{"formula": "K10Ge(PO4)4", "sg": "P1", "xc": "r2SCAN+rVV10", "mass density [g/cm^3]": 2.74, "atomisation energy per atom [eV per atom]": 4.73}
{"formula": "Ti2Ge2N5", "sg": "P-3m1", "xc": "DFT-r2SCAN", "mass density [g/cm^3]": 5.20, "formation energy with respect to competing phases [meV/atom]": 54, "atomisation energy per atom [eV per atom]": 5.48, "density of states at the Fermi level [per eV per atom]": 0.16}
{"formula": "GdLuO3", "sg": "Ibca", "xc": "DFT-r2SCAN", "mass density [g/cm^3]": 8.53, "formation energy with respect to competing phases [meV/atom]": 11, "atomisation energy per atom [eV per atom]": 7.15}
{"formula": "KIn4SnTe6", "sg": "P-3m1", "xc": "r2SCAN+rVV10", "mass density [g/cm^3]": 6.13, "formation energy with respect to competing phases [meV/atom]": 56, "atomisation energy per atom [eV per atom]": 3.00, "density of states at the Fermi level [per eV per atom]": 0.24}
{"formula": "SnSe", "sg": "P63/mmc", "xc": "r2SCAN+rVV10", "mass density [g/cm^3]": 6.05, "formation energy with respect to competing phases [meV/atom]": 117, "atomisation energy per atom [eV per atom]": 3.45, "density of states at the Fermi level [per eV per atom]": 0.17, "observed": "SnSe (Pnma): density = 6.13 g/cm³, cohesive energy = 619 kJ/mol (heats of formation)"}
{"formula": "AgHg2GaS4", "sg": "I-42m", "xc": "DFT-r2SCAN", "mass density [g/cm^3]": 6.19, "formation energy with respect to competing phases [meV/atom]": 18, "atomisation energy per atom [eV per atom]": 2.73}
{"formula": "Tl2HgS2", "sg": "P-1", "xc": "r2SCAN+rVV10", "mass density [g/cm^3]": 8.04, "formation energy with respect to competing phases [meV/atom]": 43, "atomisation energy per atom [eV per atom]": 2.63}
{"formula": "Al2SnO5", "sg": "P2/m", "xc": "DFT-r2SCAN", "mass density [g/cm^3]": 4.54, "formation energy with respect to competing phases [meV/atom]": 196, "atomisation energy per atom [eV per atom]": 5.64}
{"formula": "Sc2CBr", "sg": "R-3m", "xc": "DFT-r2SCAN", "mass density [g/cm^3]": 4.40, "formation energy with respect to competing phases [meV/atom]": 15, "atomisation energy per atom [eV per atom]": 5.43, "density of states at the Fermi level [per eV per atom]": 0.54}
{"formula": "ZnBeTe2", "sg": "I-42d", "xc": "DFT-r2SCAN", "mass density [g/cm^3]": 5.38, "formation energy with respect to competing phases [meV/atom]": 7, "atomisation energy per atom [eV per atom]": 2.96}
{"formula": "IrVO4", "sg": "I41md", "xc": "r2SCAN+U", "mass density [g/cm^3]": 8.28, "formation energy with respect to competing phases [meV/atom]": 39, "density of states at the Fermi level [per eV per atom]": 0.10}
{"formula": "Ho3NbO7", "sg": "P21/c", "xc": "DFT-PBEsol", "mass density [g/cm^3]": 8.02, "formation energy with respect to competing phases [meV/atom]": 59}